compound  system  theory  remark  potential energy of interaction with the atoms 0.9 Å apart [eV]  potential energy of interaction with the atoms 1 Å apart [eV]  potential energy of interaction with the atoms 1.1 Å apart [eV]
isolated system of one neutral palladium atom and one neutral lead atom  state: lowest found, energy reference: free atoms  scalar-relativistic r2SCAN  not checked against measurements  498.9  317.4  205.3